Computed values

| formula | system | functional | remark | Fermi-referenced W 4f7/2 XPS binding energy calibrated to a single measured peak [eV] | W 4f7/2 BE shift from the substrate signal [eV] |
|---|---|---|---|---|---|
| bare W(110) | surface W atom (bonded to H and 10 W, and to Si of the adsorbate; 0.1 Å above the adsorbate-free surface's top heavy atom) beside reacted SiH(NMe2)3 (split into C6H18N3Si (on W) and H (on W)), coverage 0.88 per nm² | PBEsol ΔSCF on r²SCAN+rVV10 geometries | its lab check passed, but had no case like this; other products may be lower | 31.09 | -0.30 |